{"compound": "cubic ordered Mg0.75Cd0.25Te", "space_group": "P-43m, cubic", "system": "Si_{Te}, an ordered alloy", "method": "r²SCAN+rVV10", "remark": "the spin is unsure", "number of unpaired electrons in the +4 charge state": 0.0, "number of unpaired electrons in the +2 charge state": 0.0, "number of unpaired electrons in the 0 charge state": 2, "number of unpaired electrons in the -1 charge state": 1, "number of unpaired electrons in the -2 charge state": 0.0, "local magnetic moment on the Si atom in charge state 0, within its PAW sphere [Bohr magnetons]": 0.41}